Computed values

[DFT-r2SCAN] rhombohedral perovskite AlLaO3, calcium atom occupying a lanthanum lattice site adjacent to a magnesium atom occupying an aluminum lattice site, charge 0: O Bader charge (one atom, 3.1 Å from the defect center) = -1.51 e, O Bader charge averaged over 2 atoms located 3.2 Å from the center of the defect = -1.54 e, O Bader charge (one atom, 3.3 Å from the defect center) = -1.51 e, Al Bader charge (one atom, 4.0 Å from the defect center) = 2.52 e, O Bader charge (one atom, 4.0 Å from the defect center) = -1.57 e, O Bader charge averaged over 2 atoms located 4.1 Å from the center of the defect = -1.57 e
[r2SCAN+rVV10] Be and Ti co-doped wurtzite AlN (4.17% and 4.17% of cation sites, respectively), stress-free, one quasi-random Al44Be2Ti2N48 cell, uniform polarization reversal through the layered hexagonal structure: anion switching displacement relative to the cations (mean) = 1.165 Å, effective charge of an anion over its travel = -2.97 e